DFT results

Calculations on bis(ethylcyclopentadienyl)ruthenium adsorbed on a full inhibitor layer of acetylacetone (enol) (bound by Hacac + OH* → C5H7O2* + H2O; 2.8 per nm²) on wurtzite-structure (B4) CoO(0001) with 5.7 bridging OH per nm², standing in for the native oxide of cobalt (supercell area of 1.40 nm²) with transition-state theory on HSE06-D3(BJ)//r2SCAN+rVV10 (remark: not checked against measurements; with estimated vibrations) yield a k_B T² d ln k_des/dT for molecular desorption at 250 °C of 0.64 eV, a log10(k_des/s⁻¹) for molecular desorption at 150 °C of 10.6, a log10(k_des/s⁻¹) for molecular desorption at 250 °C of 12.1 and a log10(k_des/s⁻¹) for molecular desorption at 350 °C of 13.1.
Calculations on Ru_2 cluster adsorbed on Ag(111) (lowest total energy among the structures sampled, no cluster-surface reaction) with RPBE (remark: the same calculation in r2SCAN+rVV10 missed its lab check) yield an energy gain per atom on clustering of isolated adatoms (positive if clustering is favourable) of 1.03 eV, a detachment energy of one atom to an isolated adatom of 2.05 eV, a formation energy per atom relative to the bulk metal of 2.99 eV and an E_bind per atom, free-atom reference (positive = stable) of 2.98 eV.
Calculations on the dissociation of adsorbed SiH2F into adsorbed SiHF and H on Mo/Si-terminated tetragonal MoSi2(110) with RPBE//rev-vdW-DF2 yield an activation energy (E_a) relative to the adsorbed reactant state of 0.36 eV.
With LC-ωPBE-D3(BJ)/SMD//B3LYP-D4 with no outer waters, we obtain for the reaction [Co(NH3)(H2O)5]²⁺ + NH3 ⇌ [Co(NH3)2(H2O)4]²⁺ + H2O in aqueous solution (remark: the same calculation in ωB97M-V/SMD missed its lab check; the method's mean absolute error on like measurements is 8.8 log units) a log K for binding at 25 °C of 4.8.
Calculations on the gas-phase reaction S(NEtMe)2 → SH(NEtMe) + MeN=CHMe with PBE0-D3(BJ) (remark: not checked against measurements) yield a 298 K reaction enthalpy of 48.2 kJ/mol and an entropy of reaction at 298 K and 1 bar of 182 J/(mol K).
With r2SCAN+rVV10 on rescaled rev-vdW-DF2 geometries, we obtain for Hf in place of one Co atom 0.7 Å below the Si-terminated CoSi2(111) surface (remark: the same calculation in rev-vdW-DF2 missed its lab check on pure metals; the thin clean slab is slightly more stable with its upper planes slid; reference state: a host atom moved far off its site) a segregation energy relative to the equivalent site 3.8 Å below the surface (negative if this site is favored) of -0.92 eV.
With PBE0-D3(BJ)/SMD//B3LYP-D4 with 12 explicit outer waters, we obtain for the uptake of one C4H7NO4 molecule by [Ti(OH)4(H2O)2](aq) to produce [Ti(C4H6NO4)(OH)3(H2O)](aq) with loss of 2 H2O (ligand, in any protonation state: L-aspartate) (remark: not checked against measurements, and ωB97M-V/SMD's mean absolute error on binding constants is 1.8 log units) a decadic logarithm of K_eq at 25 °C of 7.1.
Calculations on Si2H6 on clean monoclinic HfO2(-111) (not dissociated, surface concentration 0.76E14 cm-2) with r2SCAN+rVV10 (remark: not checked against measurements; at best metastable, as a reacted form is lower in r2SCAN+rVV10) yield an adsorption energy E_ads (negative = exothermic) of -1.13 eV.
With ωB97M-V//ωB97X-D3(BJ), we obtain for gaseous SiMe(CF3) (name: methyl(trifluoromethyl)silicon) a multiplicity of the most stable spin state of 1.
Calculations on an Al atom (bonded to 6 O at 1.83 to 2.16 Å; 4.4 Å into the amorphous Al2O3 from the interface) in a stack of bixbyite In2O3(001) capped with amorphous Al2O3 with PBEsol ΔSCF on HSE06 geometries (remark: atoms' shifts narrowly missed their lab check; one small model of the interface; the frozen core made Al's shifts 12% off in test molecules) yield a core-level shift (CLS) of Al 2p from its mean binding energy at interior sites of the amorphous Al2O3 of 0.29 eV, an Al 2p binding energy shift without final-state screening, measured from the average line inside the amorphous Al2O3 of 0.39 eV and a final-state contribution to the Al 2p core-level shift relative to the mean line inside the amorphous Al2O3 of -0.10 eV.
Calculations on the Y vacancy on Si/Y-terminated CrB-type YSi(001) (ideal cut) with PBEsol (remark: the same calculation in r2SCAN missed its lab check on pure metals' adatoms; a lower path may exist; this ideal face wouldn't be stable in equilibrium) yield a migration barrier across [100] of 2.90 eV and a Q_⊥ (E_f + E_m) for diffusion perpendicular to [100], stoichiometric crystal at 300 °C of 4.01 eV.
Calculations on a near-interface Si dangling bond with one Ge and two Si back-bonds under HfO2/SiO2 on Si-strained Si0.75Ge0.25(001) (0.4 Å into the Si0.75Ge0.25 from interface 1, the upper (001) face of Si0.75Ge0.25 against SiO2, total charge 0, reaction: Si-H → bare Si + H in a nearby bond) with r2SCAN (remark: one path at one site in one model; the products have a lower arrangement; only H's modes are counted; the same calculation in HSE06 missed its lab check) yield a zero-point energy correction to the forward activation energy, with hydrogen of -0.059 eV, a zero-point energy contribution to the forward reaction barrier for deuterium of -0.042 eV, a zero-point energy correction to the reverse barrier for hydrogen of -0.073 eV, a ZPE(transition state) − ZPE(final state) for deuterium of -0.051 eV, a ZPE correction to the reaction energy (H) of 0.013 eV and a zero-point vibrational energy (ZPVE) correction to the energy of reaction, deuterium case of 0.009 eV.
Calculations on a nitrogen–silicon divacancy in Si2N2O (No. 36) (most stable configuration of each charge state) with r2SCAN (remark: the supercell may bias an open shell's anisotropy; not checked against measurements) yield a lowest principal elastic dipole moment at charge 0 (positive sign: defect expands the lattice) of -42.5 eV, a middle principal value of the elastic dipole tensor P_ij at q = 0 (positive = expands the crystal) of 0.1 eV and a largest eigenvalue of the defect force-dipole tensor at charge 0 (positive when the defect expands the lattice) of 1.1 eV.
Calculations on a Σ17(223) symmetric grain boundary with a [1-10] tilt axis in FCC Au with PBEsol + Landauer transport (remark: the same calculation in r2SCAN missed its lab check) yield a RA product of 0.219 fΩ m², a mean probability of electron backscattering at the interface of 15.7 % and an area-normalised Landauer conductance, G/A of 0.7168 ×10¹⁵ S/m².
With HSE06 on r2SCAN+rVV10 geometries, we obtain for a polar o-phase (Pca21) ZrO2 (001) film with 6 layers of metal ions and vacuum on both sides (polar along c, added NH2⁻/H⁺ ion pairs at 1 per 27 Å² cell, anion on the positive face and cation on the negative) (remark: not checked against measurements; sensitive to the arrangement of H; the k-mesh can miss a band edge) an ionization energy I at the face with positive polarization charge of 5.84 eV, an ionization energy of the negative polar surface of 7.19 eV, a χ (P⁺ surface) of 1.20 eV, an electron affinity (EA) on the face with negative polarisation charge of 2.54 eV and a computed bandgap (counting any surface states) of 4.64 eV.
Calculations on the band of the symmetric N-H stretch of weakly hydrogen-bonded NH2 bonded to Hf and Si (one mode per cell) at the reacting site after the step N-H* + Hf(OMe)4 → N-Hf(OMe)3* + MeOH on β-Si3N4(0001) with 6.0 NH2 and 6.0 NH per nm² (1.5 nm² cell) with r2SCAN+rVV10 (remark: such values missed their lab check in r2SCAN+rVV10; the product may have lower forms; rough for a hydrogen-bonded group) yield an anharmonic wavenumber estimated from a Morse potential of 3322 cm-1.